Calculated properties

Calculations on an ordered monolayer of the amine C18H39N (R-NH2 → RNH2*, R = octadecyl) on bare RuO2(110) surface (coverage 2.55 molecules nm⁻², 1 per surface cell) with r²SCAN+rVV10 on rev-vdW-DF2 geometries (remark: this kind of calculation missed its lab check; r2SCAN+rVV10's magnetism here may be an artefact; such changes were mostly too negative; without spin, though the layer may be magnetic) yield a change in work function on coating of -1.76 eV.
Calculations on the removal of one surface atom as SiF4(g) on Si(111):F with one F on every top-layer Si atom, plus 3.5 adsorbed F per nm² (1.15 nm^2 surface supercell) with r²SCAN+rVV10 (remark: not checked against measurements; a rebuilt layer, which a real surface needn't reach; an upper bound) yield a removal energy (at the easiest site found, with any ligands taken from the surface) of 2.19 eV.
With transition-state theory with Eckart tunneling on PW6B95-D3(BJ)//ωB97X-D3(BJ), we obtain for the vapor-phase conversion of W(CH3)6 and CH3 into W(CH2)(CH3)5 and CH4 by an abstraction mechanism (remark: not checked against measurements) a log10 of the rate constant in cm³ molecule⁻¹ s⁻¹ (100 °C, high-pressure limit) of -15.5, a log10 of the rate constant in cm³ molecule⁻¹ s⁻¹ (200 °C, high-pressure limit) of -15.0, a log10 of the rate constant in cm³ molecule⁻¹ s⁻¹ (300 °C, high-pressure limit) of -14.6 and a log10 of the rate constant in cm³ molecule⁻¹ s⁻¹ (400 °C, high-pressure limit) of -14.3.
With ωB97M-V/SMD//B3LYP-D4, we obtain for the aqueous cleavage of the Ge-O bond of Ge(GeH3)(OH)2-OGeH3 (a cluster model of germanium's native oxide) by water (model with 3 extra explicit waters, reacting associatively in pure water) (remark: this method missed its lab check) a gas-phase electronic part of the Gibbs energy barrier at 25 °C of -2.9 kJ/mol, a continuum solvation part of the Gibbs energy barrier at 25 °C of 38.6 kJ/mol, a zero-point part of the Gibbs energy barrier at 25 °C of 0.6 kJ/mol, a thermal enthalpy part of the Gibbs energy barrier at 25 °C of -5.0 kJ/mol and an entropic (-TΔS) part of the Gibbs energy barrier at 25 °C of 59.4 kJ/mol.
Calculations on interstitial O near the interface of amorphous HfO2 on amorphous InGa3Zn2O8 (2.5 Å into the amorphous HfO2 from interface 1, bonded to 2 Hf + 1 O at charge +2, bonded to 3 Hf + 1 Zn at charge -2) with DFT-HSE06 (remark: one site in one model; the defect moves or rebonds away from this site; its depth differs with its charge; this method missed its lab check) yield an effective correlation energy U (charge +1) of -0.37 eV.
With DFT-PBEsol, we obtain for diffusion of the Si self-interstitial along the coincidence interface of tetragonal MoSi2(110) with β-Si3N4(0001) (3:1 supercell match, relative rotation 29.9°, with the strain (3.1% and 2.8%) applied to Si3N4) (remark: the same calculation in r2SCAN missed its lab check; an idealized interface; may depend on the cell's width) a migration barrier in the easiest direction minus the bulk's, plus the segregation energy of -4.23 eV.
Calculations on Pd-doped Rh(110) (one substitutional dopant, site 5.2 Å below the surface) with r²SCAN+rVV10 on rescaled rev-vdW-DF2 geometries (remark: the same calculation in rev-vdW-DF2 missed its lab check on pure metals) yield a substitution energy (Pd taken from solid Pd, Rh returned to solid Rh) of 0.29 eV.
With PBEsol on HSE06 geometries, we obtain for Ga on Si's site next to interstitial Cu in alpha-quartz SiO2 in P3221 (charge -1, spin 1/2, about C1 symmetry, nucleus: O with 1 Si at 1.60 Å, 1 Ga at 1.85 Å and 1 Cu at 1.96 Å, 1.96 Å from the atom with the most spin) (remark: this charge is never the stable one; the sign means little, as η is near 1) a quadrupole coupling eQVzz/h of ¹⁷O of -3.87 MHz.
Calculations on the band of the Si-N stretch of NH2 bonded to Si (3 modes per cell) at the reacting site before the step N-H* + HfCp(NMe2)3 → N-Hf(C5H5)(NMe2)2* + HNMe2 on β-Si3N4(0001) with surface densities of 6.0 nm⁻² for NH2 and 6.0 nm⁻² for NH (supercell cross-section 1.5 nm²) with rev-vdW-DF2 (remark: not checked against measurements) yield an infrared intensity (per cell, field normal to the surface) of 62 km/mol.
Calculations on SiH3Cl/NbSi2(10-12) (Si termination, CH3 precoverage 7.8 nm⁻²) (cell cross-section 1.53 nm^2) with optB88-vdW//rev-vdW-DF2 (remark: the same calculation in rev-vdW-DF2 missed its lab check on clean surfaces; the surface itself rearranges; the layer rearranges into a higher form than its reference, and a lower one may exist; may include a further rebuilding of the surface) yield an adsorption energy (negative if bound) of -0.16 eV.
With LAK on r²SCAN geometries, we obtain for an O atom (bonded to 3 Ga at 1.88 to 1.96 Å) in amorphous In-Ga-Zn oxide (In:Ga:Zn = 3:2:1) (defect-free, quenched sample 6) (remark: such values missed their lab check; a learned potential made the glass) a quadrupole coupling C_Q of ¹⁷O of 5.83 MHz.
Calculations on the reaction Si-O + H2O → Si-OH + H-O of one molecule with one Si-O bond in amorphous TiSi2O6 (at one 1.61 Å bond picked for a low transition state, with the attacked Si bonded to 4 O, and the leaving O to 1 Si and 2 Ti at angles of 111° and 138° to the bond) with r²SCAN on r²SCAN+rVV10 geometries (remark: barely checked against measurements; a learned potential made the glass; other bonds change too; probably about 0.2 eV too low, to judge by coupled cluster on molecules; the search is unsure in glasses with a metal; the attacked bond doesn't fully break; counted from a lower form of the glass) yield a transition-state energy (relative to the free gas and the empty glass) of 0.04 eV.
With rev-vdW-DF2, we obtain for SiH2CH3/Si-terminated CoSi2(111) with an Co precoverage of 5.4 nm⁻² (cell cross-section 1.12 nm^2) a net Bader charge on the adsorbate of 0.11 e, a work function change on adsorption of -0.33 eV and a highest harmonic wavenumber of the adsorbate of 3043 cm-1.
Calculations on the H_i-B_Al complex in AlN (charge 0, spin 1/2, about Cs symmetry, nucleus: B with 3 N at 1.60 Å and 2 Al at 2.45 to 2.46 Å, part of the defect and with the most spin) with r²SCAN on HSE06 geometries (remark: this charge is never the stable one; in a test radical the isotropic part was over 25% off the all-electron value) yield an isotropic ¹¹B hyperfine coupling a of 159 MHz and an axial ¹¹B hyperfine coupling b (A∥ = a + 2b) of 37.5 MHz.
With DFT-HSE06, we obtain for interstitial O next to interstitial O in HfO2 in Pca21 (charge -1, spin 1/2, about C1 symmetry, nucleus: Hf with 9 O at 2.03 to 2.85 Å, 2.08 Å from the atom with the most spin) (remark: this charge is never the stable one; the electron may be partly the host's own) a net spin on the atom (in its Voronoi cell) of -0.014 electrons, a net s spin on the atom (in its PAW sphere) of -0.001 electrons, a net p spin on the atom (in its PAW sphere) of -0.001 electrons and a net d spin on the atom (in its PAW sphere) of -0.014 electrons.
With DD-PBE0 on HSE06 geometries, we obtain for Bi_Y in bixbyite Y2O3 (charge -1, spin 1/2, on the Y site with 6 O at a mean 2.28 Å, about C3 symmetry, nucleus: O with 3 Y at 2.19 to 2.28 Å, 2.61 Å from the atom with the most spin, mean of 3 alike) (remark: this charge is never the stable one) an isotropic ¹⁷O hyperfine coupling a of -31.5 MHz, an axial ¹⁷O hyperfine coupling b (A∥ = a + 2b) of -5.50 MHz, a quadrupole coupling eQVzz/h of ¹⁷O of -1.85 MHz and a net spin on the atom (in its Voronoi cell) of 0.049 electrons.
Calculations on the gas-phase reaction Al(acac)Cl2 → Al(CH3)Cl2 + CH3C(O)CHCO (acac: acetylacetonate) with transition-state theory on r²SCAN-D4//PBE0-D3(BJ) with Lindemann falloff (remark: the same calculation in ωB97M-V missed its lab check on main-group rates; the saddle lies below the separated products; a bond opens before this saddle, over an unknown barrier) yield a log10 of an upper bound on the rate constant in s⁻¹ (300 °C, in 100 Pa of N2) of -11.3.
Calculations on H_i near the Si3N4/GaN(1-100) interface (in GaN, 2.2 Å from interface 2, +1 charge state attached to 1 N, -1 charge state attached to 3 Ga) with DFT-HSE06 (remark: one site in one model; a metastable level; its rebonding leaves an atom further out short of a bond; the defect moves or rebonds away from this site; the H stays a proton, with its electrons on the stack's own atoms; this method missed its lab check; includes rebonding) yield a vertical level above valence band of GaN (charge -1 to 0) of 1.04 eV, a relaxation energy after the vertical transition (charge -1 to 0) of 1.73 eV and a mass-weighted displacement ΔQ between the charge states (0/-1) of 6.6 amu^½ Å.
With transition-state theory with Eckart tunneling on r²SCAN-D4//ωB97X-D3(BJ), we obtain for the gas-phase ligand exchange Cu(iPr-amd) + SiH(CH3)3 → CuH + Si(CH3)3(N(C(CH3)(NCH(CH3)2))(CH(CH3)2)) (iPr-amd: N,N'-diisopropylacetamidinate) (remark: not checked against measurements) a log10 of the rate constant in cm³ molecule⁻¹ s⁻¹ (100 °C, high-pressure limit) of -14.7, a log10 of the rate constant in cm³ molecule⁻¹ s⁻¹ (200 °C, high-pressure limit) of -14.7, a log10 of the rate constant in cm³ molecule⁻¹ s⁻¹ (300 °C, high-pressure limit) of -14.9 and a log10 of the rate constant in cm³ molecule⁻¹ s⁻¹ (400 °C, high-pressure limit) of -15.0.
With PW6B95-D3(BJ)//ωB97X-D3(BJ), we obtain for the reactant complex of the gas-phase reaction Ru(acac)2(CO) + SiH3NHSiH3 → RuH(N(SiH3)2)(acac)2(CO) (singlet; second reactant: a molecular model of an imide bridge; surface modeled: silicon nitride; acac: acetylacetonate) (remark: not checked against measurements) an enthalpy at 298 K relative to the separated reactants of -93.0 kJ/mol.
With TASK on r²SCAN geometries, we obtain for MgZnO2, Pmc2₁ phase, with 12.5% of Zn replaced by Ga (2.6 × 10^21 cm^-3) (non-SOC calculation, ordered alloy host at its undoped r2SCAN lattice constants, periodic neutral impurity array) (remark: not checked against measurements) a Fermi level above the conduction band edge of 1.480 eV.
Calculations on the removal of one surface atom as GaF3(g) on 3/4-ML F-covered GaN(0001) (ML = one F per top Ga) after uptake of 5.7 HF per nm² (1.05 nm^2 surface supercell) with r²SCAN+rVV10 (remark: not checked against measurements; a rebuilt layer, which a real surface needn't reach; an upper bound; the polar slab has an unscreened field) yield a removal energy (at the easiest site found, with any ligands taken from the surface) of 4.37 eV.
Calculations on Hg on Mg's site in MgO in Fm-3m (net spin 1 μB at charge -1 and 0 μB at charge -2) with DFT-r2SCAN (remark: such values missed their lab check) yield a relaxation energy (charge -1, from the geometry of charge -2) of 1.10 eV, a Huang Rhys factor (charge -1, from the geometry of charge -2) of 16, an effective phonon energy (charge -1, along the -1/-2 configuration coordinate) of 63 meV, a relaxation energy (charge -2, from the geometry of charge -1) of 1.01 eV, a Huang Rhys factor (charge -2, from the geometry of charge -1) of 14 and an effective phonon energy (charge -2, along the -1/-2 configuration coordinate) of 63 meV.
With r²SCAN+rVV10, we obtain for the reaction ZnEt2 → ZnEt* + Et* (dissociative adsorption) on bare Ti(0001) (1.19 nm² cell) (remark: r2SCAN+rVV10's magnetism here may be an artefact) a zero-point correction to the transition-state energy (relative to the separated reactants) of -0.12 eV and a zero-point correction to the reaction energy (from the separated reactants to the product) of -0.06 eV.
Calculations on H2(ad) → 2 H(ad) on the Me-amd-precovered Ru(0001) surface, 3.1 Me-amd per nm² (1.59 nm² cell, Me-amd: N,N'-dimethylacetamidinate) with rev-vdW-DF2 (remark: this method missed its lab check on clean surfaces' barriers; no saddle was found on the path) yield an energy of the proposed path's top above the separately adsorbed products of 0.86 eV and an energy of the proposed path's top relative to the gas-phase reactant of -0.30 eV.
Calculations on As_O in corundum (Al2O3) (overall spin moment 0 μB when the defect charge is +3, 1 μB when it is +2, metastable arrangement when it is +3) with DD-r²SCAN (remark: it has rearranged away from the named sites; one charge is never the lowest (negative U); such barriers missed their lab check, and real ones can be far lower) yield a Marcus capture barrier (electron capture at charge +3) of 1.60 eV, a classical capture barrier from the configuration-coordinate curves (hole capture at charge +2) of 0.84 eV and a Marcus capture barrier (hole capture at charge +2) of 0.30 eV.
With ωB97X-D3(BJ), we obtain for the reactant complex of the gas-phase ligand exchange HfH3(CH3O) + AlH3 → HfH4 + AlH2(CH3O) (singlet) a Al-O distance (bond that the reaction forms) of 4.09 Å and a Al-O Mayer bond order (bond that the reaction forms) of 0.00.
With binary-encounter-Bethe (BEB) theory on G0W0 levels//ωB97X-D3(BJ), we obtain for gaseous GaMe3(NHMe2) (name: (dimethylamine)trimethylgallium) (remark: this method missed its lab check) a peak total electron-impact ionization cross section of 22.1 Å².
Calculations on the etch step *TaOCl + *Cl → TaOCl2(g) (the Ta is an adatom, and takes Cl from the terrace) on Ta(110) + 0.8 Cl nm⁻² (terrace) (1.23 nm^2 surface supercell) with RPBE//r²SCAN+rVV10 (remark: not checked against measurements; a higher saddle may lie on the way) yield an activation barrier of 1.00 eV and a reverse barrier (from the adsorbed products) of 0.11 eV.
With DFT-r2SCAN, we obtain for mode I cleavage on (111) in cubic TiRu in Pm-3m (fracture surfaces ending in Ti and Ru layers respectively, originally 0.89 Å apart) (remark: r2SCAN probably overstates the clean faces' magnetism) a traction (at a rigid opening of 0.15 Å) of 17.9 GPa, a traction (at a rigid opening of 0.3 Å) of 29.5 GPa, a traction (at a rigid opening of 0.45 Å) of 35.9 GPa, a traction (at a rigid opening of 0.6 Å) of 38.5 GPa, a traction (at a rigid opening of 0.66 Å) of 38.6 GPa and a traction (at a rigid opening of 0.8 Å) of 37.6 GPa.
Calculations on the protonolysis reaction InF3(g) + CH3SH(g) → In(CH3S)F2(g) + HF(g) with transition-state theory with Eckart tunneling on r²SCAN-D4//ωB97X-D3(BJ) (remark: the same calculation in ωB97M-V missed its lab check on rates; in ωB97M-V at 300 °C it's limited by collisions, so only an upper bound; overstated, as the saddle lies below the reactants) yield a log10 of the rate constant in cm³ molecule⁻¹ s⁻¹ (100 °C, high-pressure limit) of -9.4, a log10 of the rate constant in cm³ molecule⁻¹ s⁻¹ (200 °C, high-pressure limit) of -9.4, a log10 of the rate constant in cm³ molecule⁻¹ s⁻¹ (300 °C, high-pressure limit) of -9.4 and a log10 of the rate constant in cm³ molecule⁻¹ s⁻¹ (400 °C, high-pressure limit) of -9.3.
With r²SCAN on HSE06 geometries, we obtain for the N_O-Al_Zr complex in monoclinic ZrO2 (charge +1, spin 1/2, on the O site with 3 Zr at a mean 2.09 Å, about C1 symmetry, nucleus: Zr with 7 O at 2.01 to 2.37 Å, 2.97 Å from the atom with the most spin) (remark: this charge is never the stable one; the isotropic part is numerically unsure by about 3 MHz; the isotropic part lacks core polarization; in a test radical the isotropic part was over 25% off the all-electron value) an isotropic ⁹¹Zr hyperfine coupling a of -4.71 MHz.